DFT results

Calculations on Si–O scission by HF(aq) + H3O⁺(aq) in borosilicate glass modeled as the SiF3–OB(OH)2 cluster (3 further explicit waters, etchant at 1 mol/L, its parts already together, associative path) with ωB97M-V/SMD//B3LYP-D4 (remark: this method missed its lab check; a structure keeps a stray imaginary mode) yield an electronic energy of the second transition state relative to the separated reactants (Si-O forms and H transfer) of -37.3 kJ/mol.
With ωB97M-V/SMD//B3LYP-D4, we obtain for aqueous Si-Br bond breaking on post-halogen-etch Si (Si(SiH3)3-Br cluster) with H3PO4 as the attacking species (3 further explicit waters, etchant at 1 mol/L, associative path) (remark: this method missed its lab check; no saddle was found, so a constrained structure stands in for it) an electronic energy of the second transition state relative to the separated reactants (Si-Br breaks) of -7.9 kJ/mol.
Calculations on aqueous H2O2 oxidation of the Ge–H bond in the SiGe model cluster Ge(SiH3)F2–H (3 further explicit waters, etchant at 1 mol/L, multistep oxidation) with ωB97M-V/SMD//B3LYP-D4 (remark: this method missed its lab check; probably too high, as this functional overestimates saddles with a long O-O bond) yield an electronic energy of the second transition state relative to the separated reactants (H-O forms, Ge-H breaks and O-O breaks) of 77.9 kJ/mol.
With ωB97M-V/SMD//B3LYP-D4, we obtain for the aqueous Si(OH)2O(SiH2O) + H3PO4 ring-opening reaction (Si–O scission at Si(OH)2-O, cluster model of strained SiO2) (3 further explicit waters, etchant at 1 mol/L, associative path) (remark: this method missed its lab check; a structure keeps a stray imaginary mode) an electronic energy of the second transition state relative to the separated reactants (H transfer) of -53.1 kJ/mol.
With ωB97M-V/SMD//B3LYP-D4, we obtain for the aqueous cleavage of the Si-Si bond of SiF-Si across the dimer of a nine-atom cage cut from Si(100) and capped with H (a cluster model of silicon) by F⁻ (3 further explicit waters, etchant at 1 mol/L, associative path) (remark: this method missed its lab check; no saddle was found, so a constrained structure stands in for it) an electronic energy of the second transition state relative to the separated reactants (Si-Si breaks) of -33.8 kJ/mol and an electronic energy of the third transition state relative to the separated reactants (Si-O forms) of -34.5 kJ/mol.
With ωB97M-V/SMD//B3LYP-D4, we obtain for Si–Cl bond cleavage in SiH3-Cl by HF in aqueous solution (3 further explicit waters, etchant at 1 mol/L, associative path) (remark: this method missed its lab check; no saddle was found, so a constrained structure stands in for it) an electronic energy of the second transition state relative to the separated reactants (Si-Cl breaks) of -2.3 kJ/mol.
With ωB97M-V/SMD//B3LYP-D4, we obtain for the aqueous cleavage of the Si-Si bond of SiF-Si at a corner of a ten-atom cage cut from silicon and capped with H, as on a (111) face (a cluster model of silicon) by HF2⁻ (3 further explicit waters, etchant at 1 mol/L, associative path) (remark: this method missed its lab check; no saddle was found, so a constrained structure stands in for it) an electronic energy of the second transition state relative to the separated reactants (Si-Si breaks) of 18.9 kJ/mol.
Calculations on Ge–Ge oxidation by H2O2(aq) in the GeF3-GeH3 cluster model of Ge (3 further explicit waters, etchant at 1 mol/L, multistep oxidation) with ωB97M-V/SMD//B3LYP-D4 (remark: this method missed its lab check; the vibrations don't confirm a saddle) yield an electronic energy of the second transition state relative to the separated reactants (Ge-O forms and 2 H transfers) of -5.5 kJ/mol.